DFT results

Crystal, Space group, System, Method, Remark, Result
the 180° domain wall on (010) in polar orthorhombic (Pca21) Hf0.5Zr0.5O2, -, "with the tetragonal pattern kept and the polar layers shifted by half a cell, cations ordered in planes that alternate along b", r²SCAN+rVV10, not checked against measurements, "difference in polarization between the two sides of the wall, O staying in its cation tetrahedron 108.1 μC/cm2; excess thickness due to the domain wall 8 pm"
"m-phase ZrO₂ (P21/c), Si dopant at 3.12% of cation sites, non-charge-compensated O vacancies at 1.56% of O sites", -, "stress-free, Zr₃₁SiO₆₃ SQS supercell, one configuration", HSE06 on r²SCAN+rVV10 geometries, not checked against measurements, calculated energy gap (counting any defect levels) 1.93 eV
4H-SiC, -, "interstitial sodium (Naᵢ) diffusion, path: the lowest for long-range travel within one plane, charge +1", r²SCAN, not checked against measurements, "lowest principal value of the migration dipole tensor, P_saddle − ⟨P_ground⟩ with the ground state averaged over its orientations (positive when it dilates the lattice) -5.4 eV; intermediate principal value of the saddle-point elastic dipole tensor relative to the orientation-averaged ground state (positive = expansive) -2.5 eV; largest principal value of the saddle-point elastic dipole tensor relative to the orientationally averaged ground-state dipole tensor (positive for lattice expansion) 21.4 eV"
the gas-phase dissociative ionization e⁻ + ZrF(OH)3 → Zr(OH)3⁺ + F + 2 e⁻, -, -, ωB97M-V//ωB97X-D3(BJ), not checked against measurements, thermodynamic threshold (T = 0 K) 13.02 eV
hydroxylated (1̄11) face of monoclinic-phase HfO₂ bearing 2.3 terminal and 2.3 bridging OH groups per square nanometer, -, surface O atom (bonded to 4 Hf; 2.8 Å below the surface's top heavy atom; one of 6 alike), HSE06 ΔSCF on r²SCAN+rVV10 geometries, "its lab check passed, but had no case like this", vacuum-referenced O 1s core-level binding energy calibrated against one experimental peak 535.54 eV; EB(O 1s) − EB(substrate O 1s) 0.34 eV
the reaction SiH3CH3* → SiH2CH3* + H* on Si-terminated CoSi2(111), -, -, rev-vdW-DF2, this method missed its lab check, "ETS − EIS, with the adsorbed reactant as initial state 0.40 eV; Ea,app (from the gas-phase reactant) 0.12 eV"
low-density amorphous structure of InGaZnO₄ at 5.24 grams per cubic centimetre, -, "O atom (bonded to 2 In and 2 Zn; 3.32 Å from the defect) at interstitial H (charge -1; as a hydroxyl; nearest metals Zn at 2.5 Å, In at 2.7 Å, In at 2.7 Å, Zn at 3.1 Å and In at 3.3 Å)", r²SCAN, "such values missed their lab check; a learned potential made the glass; it may ionize in a larger cell; metals trap two of the electrons, and in HSE06 such forms are almost never as stable as charge +1; includes a lasting rearrangement of the glass", ¹⁷O quadrupolar coupling constant C_Q 3.98 MHz; EFG asymmetry parameter η 0.54
the gas-phase reaction SiH3(hmds) → SiH2 + SiMe3(NHSiMe3), -, hmds: bis(trimethylsilyl)amido, transition-state theory on r²SCAN-D4//PBE0-D3(BJ), not checked against measurements; the saddle lies below the separated products, log10 of the HPL rate constant k∞ in s⁻¹ at 200 °C -17.4; log10 of the HPL rate constant k∞ in s⁻¹ at 300 °C -12.0; log10 of the HPL rate constant k∞ in s⁻¹ at 400 °C -8.2
Al in place of Hf at the 180° domain wall on (100) in polar orthorhombic (Pca21) Hf0.5Zr0.5O2, -, "with the tetragonal pattern kept and the polar layers in register, cations ordered in planes that alternate along c, charge -1, defect at (0, 0, 0) of the non-polar parent's cell, one defect per 51 Å² of wall", r²SCAN on r²SCAN+rVV10 geometries, "not checked against measurements; the two domains differ here, though by symmetry they shouldn't; the fixed cell favours places midway through a step; uncorrected for its images' field, which can attract the wall", domain-wall binding energy of the defect (positive = bound) -0.039 eV
TiC, Fm-3m, "cleavage on the (111) plane, cut between atomic planes 1.25 Å apart, with C outermost on one side and Ti on the other", r²SCAN, r2SCAN probably overstates the clean faces' magnetism, "rigid decohesion energy at an opening of 1.05 Å 6.662 J m⁻²; rigid decohesion energy at an opening of 1.4 Å 8.739 J m⁻²; rigid decohesion energy at an opening of 1.9 Å 10.593 J m⁻²; rigid decohesion energy at an opening of 2.6 Å 11.727 J m⁻²; rigid decohesion energy at an opening of 3.6 Å 12.087 J m⁻²; ideal work of separation (rigid, fully separated) 12.360 J m⁻²"
In in place of one Si atom in the top plane of the Si-terminated Mo3Si(110) surface, -, -, BEEF-vdW on rescaled rev-vdW-DF2 geometries, the same calculation in rev-vdW-DF2 missed its lab check on pure metals, "substitution energy of In for Si (In referenced to gas-phase InH₃ minus 3/2 H₂, Si to solid Si) -1.26 eV; ΔE_seg (this site minus the equivalent site at 3.2 Å depth) -1.46 eV"
the aqueous oxidation of the Si-Si bond of SiH(OSiH3)(SiH3)-SiH3 (a cluster model of silicon's native oxide) by peracetic acid, -, "3 further explicit waters, etchant at 1 mol/L, multistep oxidation", PBE0-D3(BJ)/SMD//B3LYP-D4, this method missed its lab check, "free energy of activation ΔG_act (25 °C, max. rise from reactants or any prior minimum) 78.2 kJ/mol; log10 of the reaction rate per bond in 1/s from the Eyring equation at 25 °C with 1 M etchant -0.9"
gaseous Al(allyl)2, -, name: bis(allyl)aluminium, ωB97M-V without VV10//ωB97X-D3(BJ), not checked against measurements, average static electronic dipole polarizability 17.3 Å^3
"Pca2₁ ZrO₂ with 3.12% Mg on cation sites, compensated by vacancies on 1.56% of O sites", -, "+3% biaxially strained (111) film, disorder represented by a single Zr₃₁MgO₆₃ SQS, concerted polarization flip via Pbcm as the oxygens pass between cations from one side of their plane to the other", HSE06 on r²SCAN+rVV10 geometries, the polar phase is strongly distorted, calculated energy gap (at the transition state) 4.97 eV
gas-phase reaction Al(C2H5)2(EtCp) → Al(C2H5)(EtCp) + C2H5, -, -, r²SCAN-D4//PBE0-D3(BJ), not checked against measurements, reaction enthalpy at 298 K 271.5 kJ/mol
amorphous SiO2 on amorphous InGaZnO4 (model 2), -, Ga atom (bonded to 4 O at 1.82 to 1.87 Å; 2.3 Å from the defect's centre; 3.5 Å into the amorphous InGaZnO4 from the interface) at interstitial H (charge +1; 5.0 Å into the amorphous InGaZnO4 from the interface) in a stack, HSE06, one small model of the interface; includes a wider rearrangement of the stack, "gallium partial atomic charge (IAO scheme, ground state) 1.06 e"
hydroxylated monoclinic ZrO₂(1̄11) facet bearing 4.5 bridging OH groups per square nanometer, -, "reaction O-H* + Zr(NMe2)4 → O-Zr(NMe2)3* + HNMe2 (Zr(NMe2)4 = tetrakis(dimethylamido)zirconium) at a full inhibitor layer of (dimethylamino)trimethylsilane (bound by SiMe3(NMe2) + H* → SiC3H9* + C2H7N; 3.0 per nm²), less one molecule per cell,, in-plane cell area 1.33 nm², pressure of the gas 10 Pa", transition-state theory on optB88-vdW//r²SCAN+rVV10, not checked against measurements; a higher saddle may lie on the way; an unconfirmed saddle; with estimated vibrations, "log10 of the net rate per site in s⁻¹ at 150 °C, ignoring competing reactions 1.3; log10 of the net rate per site in s⁻¹ at 250 °C, ignoring competing reactions -0.2; log10 of the net rate per site in s⁻¹ at 350 °C, ignoring competing reactions -1.1"
"In-Ga-Zn oxide (amorphous, 3:1:1 metal atomic ratio)", -, "In atom (bonded to 5 O; 3.20 Å from the defect) at an O vacancy holding two H (charge +2; as one H on metal and a hydroxyl; the missing O was bonded to 3 In and 1 Ga; nearest metals Ga at 1.7 Å, In at 2.3 Å, In at 2.6 Å, In at 2.9 Å and In at 3.3 Å)", HSE06 on r²SCAN geometries, "such values missed their lab check, which had only other elements; a learned potential made the glass", nuclear quadrupole interaction constant C_Q(¹¹⁵In) 253 MHz
"dissociative electron ionisation of an isolated SnHI₂ molecule into SnHI⁺, atomic iodine and 2 outgoing electrons", -, -, r²SCAN-D4//ωB97X-D3(BJ), not checked against measurements, thermodynamic threshold (T = 0 K) 10.10 eV
bare copper(111), -, "bis(cyclopentadienyl)ruthenium adsorbed on a full inhibitor layer of 3-hexyne (bound by hexyne → C6H9* + ½ H2; 2.7 per nm²), 1.48 nm² supercell", transition-state theory on r²SCAN+rVV10, not checked against measurements; with estimated vibrations, Arrhenius activation energy of molecular desorption at 250 °C 0.49 eV; log10(A_des / s⁻¹) for molecular desorption at 250 °C 16.3; common logarithm of k_des in s⁻¹ for the molecularly adsorbed species leaving intact at 150 °C 10.4; common logarithm of k_des in s⁻¹ for the molecularly adsorbed species leaving intact at 250 °C 11.6; common logarithm of k_des in s⁻¹ for the molecularly adsorbed species leaving intact at 350 °C 12.3
*MoO₂I₂ + *Al → *MoO₂I + *AlI on Mo(321), -, -, RPBE//rev-vdW-DF2, this method puts whole depositions too far uphill, ΔEr (each adsorbed species calculated separately) 0.05 eV
gaseous SnCl3(NEt2), -, name: trichloro(diethylamido)tin, binary-encounter-Bethe (BEB) theory on Hartree-Fock orbitals with an ωB97M-V threshold, not checked against measurements, peak electron-impact total ionization cross section (TICS) 24.3 Å²; incident electron energy at maximum ionization cross section 74 eV
surface reaction TaNBr₃(ads) → TaBr₃(ads) + N(ads) on ε-TaN(101̄1) with N termination, -, -, harmonic transition-state theory on r²SCAN+rVV10//rev-vdW-DF2, "the same calculation in rev-vdW-DF2 missed its lab check on barriers; the saddle has no imaginary mode on a rigid slab; the barrier may be too low, as DFT didn't follow the whole path", "lg(k_fwd/s⁻¹) at 200 °C -6.8; lg(k_fwd/s⁻¹) at 300 °C -3.4; lg(k_fwd/s⁻¹) at 400 °C -1.0; log₁₀(k_−1/s⁻¹), reverse step, per site with θ = 1 for each reacting adsorbate, T = 300 °C 4.8"
bare TiN(100) versus amorphous SiO₂ with 4.1 OH per nm², -, "initial uptake of tricarbonyl(trimethylenemethane)ruthenium after the inhibitor (tert-butyl)(dimethylamino)dimethylsilane (100 Pa; a full layer wherever it stays), partial pressure of the precursor: 10 Pa", transition-state theory on r²SCAN+rVV10 (no better than guessing on published processes), "this method missed its lab check on sticking probabilities; first steps on ideal surfaces, not a film's selectivity; one patch of a glass that a learned potential made; the limits are for a further step that takes 1 s or no time; the reference surface relaxed to a lower form; the slab has a lower form; this approach missed its lab check on selectivity; uptake on SiO2 is rough", lower limit of lg(r_TiN(100)/r_SiO₂) at 150 °C 18.3; lower limit of lg(r_TiN(100)/r_SiO₂) at 250 °C 12.7; log10(r_TiN(100)/r_SiO₂) upper bound (150 °C) 21.8; log10(r_TiN(100)/r_SiO₂) upper bound (250 °C) 21.3
bixbyite In2O3, Ia-3, "Rh on In's site, on the 8a site with 6 O neighbours at a mean 2.18 Å, with the pure elements as reservoirs", rev-vdW-DF2 with HSE06 band edges, not checked against measurements, formation energy ΔEf with the Fermi level at the center of the bandgap 1.76 eV; lowest-formation-energy charge state at midgap 1 e
the gas-phase dissociative electron attachment e⁻ + B(SH)3 → B(SH)2⁻ + SH, -, -, CCSD(T)//ωB97X-D3(BJ), not checked against measurements, thermodynamic threshold (T = 0 K) 3.10 eV
(0001) face of beta-Si₃N₄ carrying 6.0 NH₂ sites and 6.0 NH sites per nm², -, "band of the antisymmetric N-C stretch of CH3 bonded to N (mixed with the skeletal bend at Hf bonded to five N; rock of CH3 bonded to N; 2 modes per cell) at the reacting site after the step N-H* + Hf(NMe2)4 → N-Hf(NMe2)3* + HNMe2, cell area 1.5 nm²", PBEsol, such values missed their lab check in r2SCAN+rVV10; the product may have lower forms, harmonic vibrational frequency (intensity-weighted average) 1171 1/cm
Si3N4 on the polar faces of GaN, -, Ga atom (bonded to 1 H at 1.60 Å and 3 N at 1.95 to 1.96 Å; 2.3 Å from the defect's centre; 0.7 Å into the GaN from the interface at the Ga face (0001) of GaN) at an N vacancy (charge -1; 1.5 Å into the amorphous Si3N4 from the interface at the Ga face (0001) of GaN) in a stack, HSE06 ΔSCF, atoms' shifts narrowly missed their lab check; one small model of the interface; a bond of the stack has broken, Ga 2p chemical shift relative to the same atom in the absence of the defect -0.99 eV
CH₃CH₂CH₂/W(110), -, -, RPBE//rev-vdW-DF2, the same calculation in rev-vdW-DF2 missed its lab check, formation energy referenced to gas-phase CH₄ and H₂ 2.06 eV
AlB2-type ScB₂, "P6/mmm, #191", -, r²SCAN with spin–orbit coupling, not checked against measurements, ρ₀λ product along a (constant mean free path approximation) 9.98 ×10⁻¹⁶ Ω m²; ρ₀λ product along c (constant mean free path approximation) 12.1 ×10⁻¹⁶ Ω m²; orientation-averaged ρ₀λ figure of merit in the constant-mean-free-path approximation 10.6 ×10⁻¹⁶ Ω m²
originally bare (0001) face of alpha-Al₂O₃ with 5.1 oxygen atoms removed per square nanometer and 2 F put in place of each, -, "removal of one surface atom as AlF3(g), 1.37 nm² surface cell", HSE06//r²SCAN+rVV10, not checked against measurements; an upper bound, "ΔE_removal at the most favorable site found, with any ligands drawn from the surface 3.36 eV"
gaseous BH(NH3), -, name: amminehydridoboron, ωB97M-V//ωB97X-D3(BJ), a ground state's spin is unsure, Eel(S = 1) − Eel(S = 0) 0.39 eV